Relaxed structures from a DFT study of interstitial K near the interface of SiO2 on Si(001) (model 2)

They can include metastable forms and reference structures, such as a clean host or a free molecule. Learned potentials proposed many of the starting structures, and made any amorphous part.

A periodic cell (H6KO84Si167, charge +1), relaxed in r2SCAN:
258
Lattice="12.1738 0 0 0 12.1738 0 0.0833 -0.0539 29.9199" pbc="T T T"
H 12.114 8.181 0.056
Si 9.06 6.949 0.212
Si 7.032 10.749 0.55
Si 4.097 5.242 0.666
O 7.845 7.938 0.657
Si 0.931 0.413 0.816
O 8.589 5.579 0.934
H 3.521 1.226 1.114
Si 10.054 3.011 1.091
O 3.848 6.793 1.053
Si 11.156 7.755 1.091
O 2.038 11.423 1.136
Si 4.906 1.755 1.216
Si 0.017 4.095 1.218
Si 10.907 11.647 1.258
Si 7.31 8.84 1.94
O 2.977 9.098 1.88
Si 6.141 0.054 2.215
Si 8.724 4.589 2.232
Si 1.125 2.335 2.299
Si 4.729 3.754 2.368
Si 3.529 7.647 2.408
Si 2.505 10.563 2.447
Si 9.912 1.151 2.48
Si 12.046 6.067 2.461
Si 10.985 9.656 2.462
Si 6.728 4.269 3.533
Si 5.577 7.996 3.5
Si 7.922 0.661 3.636
Si 9.024 9.186 3.619
Si 4.344 11.494 3.611
Si 2.949 3.003 3.679
Si 1.786 6.675 3.7
Si 10.264 5.457 3.819
Si 0.628 10.222 3.823
Si 11.636 1.812 3.874
Si 6.117 6.122 4.893
Si 3.666 1.16 4.973
Si 7.297 2.476 4.99
Si 2.381 4.837 5.047
Si 9.628 7.348 5.042
Si 4.927 9.709 5.01
Si 8.48 10.991 5.016
Si 0.037 12.104 5.125
Si 10.96 3.655 5.157
Si 1.211 8.428 5.163
Si 5.474 1.826 6.348
Si 4.279 5.476 6.305
Si 1.882 0.561 6.414
Si 9.098 3.035 6.425
Si 7.844 6.701 6.4
Si 11.49 7.886 6.428
Si 3.091 9.091 6.398
Si 6.69 10.355 6.4
Si 10.324 11.538 6.399
Si 0.606 4.27 6.482
Si 6.08 0.006 7.735
Si 4.867 3.655 7.714
Si 3.666 7.268 7.741
Si 9.727 1.193 7.756
Si 1.239 2.397 7.766
Si 8.483 4.873 7.766
Si 12.13 6.087 7.814
Si 7.264 8.527 7.764
Si 10.925 9.726 7.776
Si 2.469 10.916 7.768
Si 7.908 0.58 9.101
Si 11.572 1.78 9.113
Si 3.054 3.033 9.114
Si 6.668 4.25 9.126
Si 1.82 6.713 9.117
Si 5.449 7.914 9.129
Si 9.095 9.116 9.117
Si 0.607 10.329 9.108
Si 4.274 11.568 9.117
Si 10.306 5.459 9.151
Si 3.649 1.197 10.493
Si 7.274 2.384 10.454
Si 10.934 3.599 10.463
Si 2.429 4.872 10.452
Si 6.072 6.099 10.482
Si 9.711 7.314 10.484
Si 1.209 8.532 10.502
Si 4.849 9.752 10.486
Si 8.514 10.943 10.48
Si 12.183 12.134 10.501
Si 9.103 2.95 11.801
Si 0.594 4.25 11.788
Si 4.242 5.487 11.83
Si 7.895 6.724 11.843
Si 11.528 7.934 11.849
Si 6.678 10.371 11.825
Si 1.837 0.562 11.877
Si 5.473 1.788 11.856
Si 3.022 9.185 11.867
Si 10.353 11.499 11.856
Si 1.236 2.443 13.142
Si 8.481 4.811 13.076
Si 12.113 6.07 13.131
Si 9.702 1.126 13.198
Si 4.888 3.65 13.165
Si 3.634 7.339 13.162
Si 7.326 8.601 13.196
Si 10.972 9.723 13.311
Si 6.02 12.124 13.254
Si 2.405 10.939 13.352
Si 11.581 1.788 14.443
Si 10.261 5.392 14.44
Si 1.745 6.76 14.435
Si 3.078 3.03 14.498
Si 6.726 4.257 14.517
Si 5.49 7.97 14.489
Si 7.863 0.508 14.585
Si 9.113 9.18 14.668
Si 4.247 11.513 14.736
Si 0.576 10.336 14.783
Si 2.533 4.975 15.679
Si 7.392 2.43 15.842
Si 10.949 3.577 15.792
Si 6.319 6.207 15.774
Si 9.39 7.116 15.773
Si 12.155 0.146 16.006
Si 3.665 1.283 15.975
Si 1.092 8.369 16.075
Si 4.812 9.577 16.085
Si 8.482 10.976 16.148
O 7.861 6.641 16.414
Si 0.62 4.432 16.931
Si 4.197 6.056 17.012
Si 10.104 0.264 17.225
Si 5.568 2.006 17.204
Si 9.334 2.532 17.195
Si 11.388 7.223 17.18
Si 3.193 8.24 17.305
Si 1.8 0.887 17.358
Si 6.681 10.013 17.497
O 12.098 5.798 17.555
O 5.347 3.403 18.018
H 2.181 11.92 18.231
O 6.034 0.95 18.351
Si 1.48 2.976 18.519
O 9.083 3.199 18.733
Si 4.269 4.425 18.668
O 10.867 7.574 18.7
K 8.69 5.806 18.8
O 3.05 8.548 18.92
O 10.448 10.111 18.872
O 2.92 3.591 19.017
Si 6.014 11.648 18.99
Si 10.66 11.656 19.336
O 6.364 7.108 19.507
Si 7.055 8.619 19.459
Si 10.239 8.722 19.629
O 4.552 11.393 19.639
O 0.518 2.929 19.825
O 8.656 8.383 19.807
O 12.185 11.885 19.858
O 4.912 4.948 20.062
O 7.128 11.568 20.173
Si 8.937 2.989 20.352
Si 2.989 8.345 20.527
Si 5.425 6.359 20.646
H 6.422 9.292 20.607
O 9.7 11.936 20.62
O 7.98 1.762 20.708
O 2.425 0.07 20.891
O 10.38 2.73 20.992
O 8.278 4.344 20.995
O 4.143 7.286 20.995
O 1.492 7.906 20.962
O 11.068 8.777 20.997
Si 3.726 11.282 21.02
Si 8.201 0.197 21.062
Si 0.845 -0.01 21.233
O 3.283 9.75 21.246
Si 11.972 2.748 21.25
O 11.695 6.437 21.82
Si 0.074 7.953 21.753
O 0.308 1.361 21.892
O 6.391 5.959 21.892
O 0.112 3.922 22.281
Si 7.356 4.72 22.322
O 0.66 10.973 22.277
O 4.669 11.693 22.256
H 8.016 12.11 22.487
O 6.556 3.382 22.743
Si 12.008 5.345 22.965
O 0.174 8.65 23.214
O 8.27 5.17 23.574
Si 0.068 10.232 23.574
O 1.158 5.833 23.722
Si 4.637 -0.008 23.802
O 4.966 1.565 23.79
O 10.721 10.75 23.779
O 10.814 5.334 24.03
Si 6.118 2.627 24.117
O 3.164 11.885 24.402
Si 9.445 4.774 24.633
O 9.597 3.162 24.732
O 5.739 11.407 24.687
O 7.367 1.849 24.806
O 8.227 10.625 24.785
O 0.966 10.541 24.886
O 3.25 5.207 24.987
O 5.615 6.349 24.953
O 6.332 8.876 24.959
Si 9.746 11.088 25.032
O 5.521 3.746 25.099
O 9.687 0.53 25.232
Si 1.67 5.414 25.188
Si 8.862 1.908 25.444
Si 6.754 10.377 25.382
Si 4.75 5.093 25.503
Si 2.401 10.988 25.505
O 0.974 3.989 25.584
Si 6.05 7.596 25.887
O 3.301 9.704 25.896
O 9.193 5.442 26.081
O 1.317 6.621 26.209
O 10.339 10.169 26.216
O 2.923 2.506 26.519
Si 1.379 2.924 26.749
O 7.381 7.238 26.729
O 0.461 1.563 26.806
O 4.854 7.903 26.928
O 2.18 11.787 26.889
O 8.774 2.231 27.019
O 6.707 10.509 27.011
O 4.725 5.16 27.117
H 3.611 2.604 27.186
Si 8.272 6.014 27.287
Si 3.735 8.995 27.299
O 12.036 8.501 27.496
Si 1.108 7.43 27.602
Si 11.149 9.874 27.573
Si 0.914 0.244 27.67
O 7.298 4.803 27.765
O 12.029 11.211 27.843
O 2.437 8.296 27.956
O 5.423 2.909 28.078
O 1.135 3.702 28.127
Si 5.761 4.502 28.155
O 5.522 0.286 28.257
O 4.43 10.053 28.321
Si 5.848 10.859 28.373
O 9.282 0.151 28.49
Si 8.877 1.72 28.536
O 9.152 6.581 28.525
O 0.92 6.278 28.741
O 10.017 9.791 28.755
Si 5.864 1.669 29.04
O 1.271 0.759 29.167
O 7.457 1.826 29.295
Si 1.306 4.781 29.296
O 9.879 2.648 29.398
O 5.484 5.12 29.613
Si 9.396 11.093 29.58
O 2.877 4.705 29.749

A periodic cell (H6KO84Si167, net moment 1 μB), relaxed in r2SCAN:
258
Lattice="12.1738 0 0 0 12.1738 0 0.0833 -0.0539 29.9199" pbc="T T T"
H 12.115 8.18 0.052
Si 9.067 6.95 0.214
Si 7.027 10.751 0.543
Si 4.103 5.247 0.675
O 7.851 7.939 0.656
Si 0.935 0.413 0.817
O 8.596 5.577 0.929
H 3.525 1.232 1.111
Si 10.059 3.012 1.09
O 3.856 6.799 1.057
Si 11.163 7.757 1.094
O 2.043 11.424 1.137
Si 4.91 1.76 1.222
Si 0.022 4.098 1.22
Si 10.91 11.646 1.255
Si 7.315 8.842 1.941
O 2.983 9.102 1.88
Si 6.144 0.054 2.217
Si 8.732 4.592 2.234
Si 1.133 2.336 2.298
Si 4.734 3.758 2.375
Si 3.537 7.653 2.415
Si 9.918 1.152 2.478
Si 12.055 6.069 2.464
Si 10.991 9.659 2.464
Si 2.51 10.566 2.452
Si 6.738 4.273 3.536
Si 5.586 8.001 3.505
Si 7.929 0.662 3.636
Si 9.03 9.19 3.62
Si 4.349 11.497 3.616
Si 2.955 3.004 3.685
Si 1.795 6.677 3.707
Si 10.272 5.459 3.821
Si 0.635 10.224 3.827
Si 11.644 1.812 3.874
Si 6.128 6.127 4.896
Si 3.675 1.163 4.979
Si 7.307 2.478 4.991
Si 9.638 7.351 5.044
Si 4.936 9.714 5.017
Si 8.489 10.994 5.018
Si 2.39 4.839 5.054
Si 0.045 12.106 5.13
Si 10.969 3.656 5.158
Si 1.219 8.432 5.17
Si 4.29 5.48 6.31
Si 1.891 0.561 6.421
Si 5.486 1.829 6.352
Si 9.111 3.033 6.428
Si 7.855 6.703 6.405
Si 11.498 7.887 6.436
Si 3.101 9.093 6.405
Si 6.702 10.361 6.406
Si 10.332 11.54 6.406
Si 0.615 4.27 6.487
Si 6.093 0.012 7.743
Si 4.881 3.66 7.718
Si 3.678 7.27 7.748
Si 9.737 1.193 7.767
Si 1.248 2.397 7.772
Si 8.501 4.872 7.767
Si 12.14 6.088 7.819
Si 7.277 8.531 7.77
Si 10.933 9.727 7.784
Si 2.479 10.918 7.777
Si 7.919 0.581 9.117
Si 11.583 1.779 9.123
Si 3.067 3.038 9.114
Si 6.688 4.248 9.127
Si 1.832 6.713 9.123
Si 5.463 7.916 9.134
Si 9.105 9.118 9.129
Si 0.616 10.331 9.117
Si 4.288 11.572 9.124
Si 10.319 5.46 9.159
Si 3.665 1.206 10.493
Si 7.289 2.389 10.468
Si 10.944 3.601 10.472
Si 2.443 4.871 10.457
Si 6.1 6.097 10.477
Si 9.724 7.315 10.495
Si 1.222 8.535 10.508
Si 4.869 9.756 10.49
Si 8.522 10.945 10.496
Si 12.191 12.133 10.514
Si 9.115 2.964 11.82
Si 0.604 4.253 11.794
Si 4.274 5.478 11.815
Si 6.692 10.361 11.85
Si 1.854 0.569 11.877
Si 5.484 1.79 11.866
Si 7.909 6.726 11.856
Si 11.542 7.939 11.858
Si 3.042 9.187 11.861
Si 10.359 11.504 11.873
Si 1.247 2.443 13.144
Si 8.498 4.822 13.104
Si 12.111 6.068 13.136
Si 3.693 7.334 13.132
Si 9.705 1.137 13.211
Si 4.909 3.658 13.175
Si 7.35 8.595 13.225
Si 10.977 9.717 13.324
Si 2.433 10.948 13.339
Si 6.028 12.123 13.266
Si 1.805 6.742 14.365
Si 11.585 1.808 14.455
Si 3.09 3.028 14.498
Si 6.729 4.278 14.537
Si 10.261 5.444 14.478
Si 5.518 7.929 14.508
Si 7.864 0.517 14.598
Si 9.147 9.14 14.704
Si 0.605 10.355 14.752
Si 4.264 11.49 14.756
Si 2.547 4.977 15.665
Si 7.366 2.441 15.849
Si 10.92 3.603 15.794
Si 6.34 6.194 15.841
Si 9.399 7.108 15.895
Si 12.153 0.151 16.005
Si 3.658 1.271 15.972
Si 1.218 8.378 15.957
Si 4.88 9.552 16.102
Si 8.495 10.969 16.135
O 7.853 6.651 16.483
Si 0.605 4.489 16.879
Si 4.214 6.015 17.021
Si 11.519 7.34 17.021
Si 10.096 0.27 17.216
Si 5.55 1.965 17.214
Si 9.305 2.556 17.185
Si 3.245 8.218 17.272
Si 1.777 0.928 17.354
O 12.135 5.882 17.542
Si 6.768 9.932 17.515
O 5.26 3.281 18.129
O 6.068 0.836 18.268
H 2.138 11.983 18.261
Si 1.418 3.038 18.49
O 11.338 8.03 18.51
O 9.058 3.239 18.721
Si 4.234 4.395 18.703
O 3.002 8.535 18.883
Si 6.04 11.57 18.991
O 2.83 3.644 19.07
O 9.93 10.186 19.134
Si 7.297 8.374 19.325
O 8.878 7.845 19.442
Si 10.508 11.685 19.37
K 10.436 5.513 19.526
O 6.309 7.072 19.473
Si 10.278 8.685 19.512
O 4.549 11.356 19.61
O 0.36 3.042 19.755
O 12.076 11.686 19.843
O 4.866 4.926 20.102
O 7.09 11.597 20.239
Si 8.816 3.059 20.321
Si 2.964 8.333 20.484
Si 5.398 6.353 20.627
H 7.071 9.153 20.564
O 9.664 0.059 20.65
O 7.822 1.87 20.695
O 2.352 0.025 20.798
O 1.471 7.885 20.948
O 11.012 8.661 20.946
O 10.273 2.864 21.004
O 8.217 4.432 20.972
O 4.111 7.285 20.97
Si 3.679 11.267 20.962
Si 8.119 0.32 21.079
Si 11.875 2.747 21.196
O 3.244 9.738 21.215
Si 0.777 12.095 21.155
O 0.208 1.321 21.732
Si 12.229 7.923 21.722
O 11.716 6.376 21.799
O 6.33 6.002 21.918
O 4.58 11.722 22.217
O 0.092 3.862 22.283
Si 7.322 4.779 22.314
O 0.65 10.977 22.287
H 7.963 0.087 22.515
O 6.553 3.429 22.771
Si 12.016 5.291 22.969
O 0.122 8.632 23.18
O 8.269 5.223 23.554
Si 12.223 10.214 23.562
O 1.164 5.795 23.712
Si 4.603 0.001 23.764
O 4.961 1.569 23.761
O 10.708 10.745 23.777
O 10.816 5.319 24.026
Si 6.102 2.636 24.114
O 3.141 11.903 24.401
Si 9.424 4.791 24.617
O 5.713 11.39 24.62
O 9.554 3.177 24.716
O 7.339 1.849 24.817
O 8.209 10.64 24.77
O 6.33 8.872 24.949
O 0.962 10.499 24.871
O 3.25 5.234 25.007
O 5.635 6.336 24.968
Si 9.729 11.096 25.023
O 5.484 3.729 25.116
O 9.673 0.54 25.216
Si 1.667 5.41 25.192
Si 8.841 1.916 25.438
Si 6.73 10.386 25.351
Si 4.749 5.095 25.517
Si 2.389 10.98 25.489
O 0.984 3.981 25.59
Si 6.054 7.599 25.888
O 3.31 9.708 25.875
O 9.185 5.46 26.068
O 1.283 6.626 26.193
O 10.317 10.18 26.212
O 2.926 2.483 26.538
O 7.382 7.257 26.741
O 0.461 1.562 26.808
Si 1.386 2.918 26.761
O 4.849 7.906 26.918
O 2.158 11.767 26.877
O 8.777 2.235 27.015
O 6.674 10.535 26.978
O 4.721 5.167 27.131
H 3.626 2.624 27.186
Si 8.273 6.026 27.286
Si 3.731 9.001 27.283
O 12.02 8.505 27.487
Si 1.093 7.434 27.591
Si 11.131 9.878 27.568
Si 0.907 0.238 27.669
O 7.297 4.813 27.759
O 12.012 11.214 27.837
O 2.425 8.303 27.927
O 5.423 2.917 28.082
O 1.144 3.706 28.132
Si 5.764 4.509 28.164
O 5.509 0.296 28.257
O 4.42 10.058 28.309
Si 5.838 10.869 28.361
O 9.281 0.155 28.486
Si 8.878 1.724 28.533
O 9.159 6.583 28.523
O 0.922 6.281 28.729
O 10.003 9.792 28.75
Si 5.861 1.674 29.045
O 1.276 0.748 29.162
O 7.456 1.83 29.287
Si 1.311 4.788 29.301
O 9.88 2.652 29.394
O 5.492 5.127 29.621
Si 9.391 11.098 29.582
O 2.884 4.719 29.746

A periodic cell (H6KO84Si167, net moment 1 μB), relaxed in r2SCAN:
258
Lattice="12.1738 0 0 0 12.1738 0 0.0833 -0.0539 29.9199" pbc="T T T"
H 12.108 8.177 0.054
Si 9.06 6.945 0.213
Si 7.032 10.748 0.553
Si 4.097 5.242 0.671
O 7.844 7.934 0.658
Si 0.931 0.413 0.82
O 8.588 5.572 0.928
H 3.521 1.227 1.113
Si 10.055 3.01 1.093
O 3.848 6.793 1.054
Si 11.155 7.753 1.095
O 2.038 11.422 1.136
Si 4.906 1.755 1.22
Si 0.016 4.095 1.222
Si 10.907 11.646 1.259
Si 7.311 8.837 1.944
O 2.977 9.098 1.878
Si 6.14 0.053 2.219
Si 8.725 4.588 2.235
Si 1.126 2.334 2.303
Si 4.729 3.754 2.372
Si 3.53 7.648 2.412
Si 2.505 10.563 2.45
Si 9.912 1.15 2.481
Si 12.047 6.066 2.465
Si 10.985 9.655 2.464
Si 6.73 4.27 3.536
Si 5.578 7.997 3.503
Si 7.922 0.662 3.639
Si 9.024 9.186 3.622
Si 4.342 11.494 3.615
Si 2.949 3.003 3.684
Si 1.787 6.675 3.705
Si 10.263 5.458 3.821
Si 0.628 10.222 3.826
Si 11.636 1.812 3.877
Si 6.117 6.123 4.895
Si 3.666 1.161 4.978
Si 7.297 2.477 4.992
Si 9.628 7.348 5.046
Si 4.926 9.71 5.014
Si 8.479 10.992 5.019
Si 2.381 4.837 5.053
Si 0.037 12.104 5.13
Si 10.958 3.655 5.16
Si 1.21 8.429 5.168
Si 4.279 5.477 6.311
Si 1.881 0.561 6.42
Si 5.475 1.827 6.352
Si 9.098 3.035 6.43
Si 7.843 6.701 6.404
Si 11.489 7.885 6.434
Si 3.091 9.091 6.402
Si 6.69 10.357 6.404
Si 10.323 11.539 6.404
Si 0.605 4.269 6.486
Si 6.079 0.007 7.741
Si 4.868 3.656 7.72
Si 3.665 7.268 7.747
Si 9.726 1.193 7.763
Si 1.238 2.397 7.771
Si 8.484 4.873 7.771
Si 12.129 6.087 7.819
Si 7.262 8.528 7.768
Si 10.922 9.725 7.78
Si 2.468 10.915 7.773
Si 7.907 0.579 9.109
Si 11.571 1.781 9.12
Si 3.055 3.033 9.117
Si 6.668 4.25 9.133
Si 1.819 6.713 9.123
Si 5.447 7.915 9.135
Si 9.092 9.116 9.123
Si 0.605 10.329 9.112
Si 4.273 11.566 9.123
Si 10.305 5.459 9.158
Si 3.648 1.196 10.496
Si 7.273 2.384 10.46
Si 10.933 3.602 10.471
Si 2.432 4.87 10.455
Si 6.071 6.101 10.487
Si 9.708 7.314 10.491
Si 1.204 8.535 10.507
Si 4.848 9.752 10.492
Si 8.51 10.942 10.485
Si 12.179 12.132 10.505
Si 9.1 2.956 11.81
Si 0.597 4.253 11.792
Si 4.243 5.488 11.834
Si 6.678 10.366 11.835
Si 1.834 0.559 11.88
Si 5.47 1.787 11.86
Si 7.893 6.726 11.852
Si 11.524 7.937 11.856
Si 3.018 9.185 11.868
Si 10.349 11.5 11.858
Si 1.238 2.441 13.139
Si 8.478 4.812 13.088
Si 12.103 6.07 13.132
Si 9.697 1.128 13.198
Si 4.892 3.654 13.168
Si 3.637 7.339 13.164
Si 7.325 8.602 13.211
Si 10.966 9.722 13.316
Si 6.018 12.121 13.257
Si 2.402 10.938 13.352
Si 11.577 1.792 14.439
Si 10.257 5.409 14.447
Si 1.743 6.758 14.43
Si 3.077 3.031 14.495
Si 6.713 4.274 14.526
Si 5.489 7.951 14.494
Si 7.859 0.511 14.588
Si 9.123 9.163 14.68
Si 4.246 11.503 14.738
Si 0.575 10.332 14.782
Si 2.511 4.965 15.673
Si 7.378 2.437 15.835
Si 10.919 3.578 15.784
Si 6.305 6.207 15.799
Si 9.401 7.112 15.8
Si 12.151 0.146 15.996
Si 3.661 1.278 15.966
Si 1.104 8.368 16.074
Si 4.825 9.569 16.081
Si 8.486 10.973 16.139
O 7.851 6.649 16.428
Si 0.593 4.429 16.907
Si 4.183 6.046 16.991
Si 10.097 0.272 17.212
Si 5.557 2.004 17.195
Si 9.317 2.531 17.181
Si 11.399 7.229 17.152
Si 1.795 0.891 17.347
Si 3.204 8.233 17.284
O 12.096 5.798 17.546
Si 6.693 10.002 17.489
O 5.32 3.384 18.032
H 2.171 11.929 18.228
O 6.037 0.943 18.335
Si 1.462 2.985 18.495
O 9.082 3.191 18.733
Si 4.249 4.428 18.656
O 10.913 7.599 18.685
K 8.716 5.8 18.768
O 3.046 8.544 18.905
O 10.42 10.125 18.874
O 2.891 3.608 19.018
Si 6.02 11.641 18.973
Si 10.652 11.668 19.324
Si 7.069 8.606 19.445
O 6.369 7.099 19.505
Si 10.248 8.722 19.611
O 4.558 11.393 19.633
O 0.492 2.926 19.803
O 8.67 8.354 19.792
O 12.181 11.876 19.855
O 4.895 4.949 20.055
O 7.128 11.573 20.166
Si 8.929 2.993 20.346
Si 2.987 8.345 20.507
Si 5.418 6.357 20.633
H 6.455 9.279 20.607
O 9.703 11.964 20.616
O 7.968 1.773 20.72
O 2.424 0.074 20.886
O 10.367 2.747 21.008
O 8.267 4.351 20.988
O 4.143 7.293 20.989
O 1.494 7.902 20.959
O 11.069 8.786 20.988
Si 3.724 11.28 21.005
Si 8.198 0.204 21.053
Si 0.843 -0.005 21.221
Si 11.964 2.753 21.234
O 3.274 9.752 21.231
Si 0.073 7.959 21.739
O 11.69 6.444 21.819
O 0.304 1.368 21.878
O 6.373 5.955 21.892
O 0.122 3.928 22.264
Si 7.347 4.722 22.312
O 0.663 10.989 22.282
O 4.661 11.686 22.252
H 8.014 12.108 22.478
O 6.555 3.382 22.745
Si 12.006 5.345 22.953
O 0.175 8.655 23.204
O 8.262 5.172 23.568
Si 0.068 10.235 23.567
O 1.151 5.833 23.723
Si 4.633 -0.012 23.794
O 4.963 1.561 23.785
O 10.72 10.751 23.779
O 10.811 5.324 24.02
Si 6.113 2.625 24.113
O 3.162 11.885 24.404
Si 9.438 4.774 24.623
O 9.586 3.162 24.73
O 5.735 11.404 24.682
O 7.357 1.848 24.813
O 8.224 10.623 24.784
O 0.963 10.539 24.886
O 3.246 5.214 24.989
O 5.614 6.346 24.956
O 6.329 8.875 24.959
Si 9.744 11.087 25.029
O 5.509 3.742 25.095
O 9.681 0.529 25.232
Si 1.664 5.416 25.187
Si 8.855 1.908 25.444
Si 6.751 10.377 25.379
Si 4.745 5.092 25.502
Si 2.397 10.987 25.503
O 0.973 3.99 25.588
Si 6.048 7.595 25.888
O 3.299 9.703 25.895
O 9.188 5.445 26.073
O 1.311 6.624 26.209
O 10.335 10.169 26.216
O 2.924 2.507 26.523
O 7.379 7.24 26.73
O 0.463 1.563 26.807
Si 1.379 2.925 26.753
O 4.851 7.902 26.928
O 2.177 11.785 26.888
O 8.775 2.231 27.02
O 6.704 10.51 27.008
O 4.721 5.157 27.117
H 3.615 2.608 27.187
Si 8.271 6.013 27.284
Si 3.733 8.996 27.298
O 12.034 8.503 27.496
Si 1.104 7.43 27.603
Si 11.145 9.875 27.573
Si 0.914 0.244 27.671
O 7.294 4.803 27.76
O 12.026 11.212 27.839
O 2.435 8.296 27.955
O 5.422 2.908 28.079
O 1.135 3.701 28.132
Si 5.759 4.501 28.156
O 5.523 0.287 28.257
O 4.429 10.054 28.32
Si 5.849 10.86 28.375
O 9.28 0.151 28.491
Si 8.877 1.72 28.538
O 9.151 6.578 28.523
O 0.918 6.277 28.74
O 10.014 9.792 28.754
Si 5.863 1.668 29.044
O 1.271 0.757 29.168
O 7.457 1.828 29.294
Si 1.305 4.782 29.302
O 9.88 2.648 29.398
O 5.483 5.121 29.612
Si 9.395 11.094 29.584
O 2.878 4.708 29.747
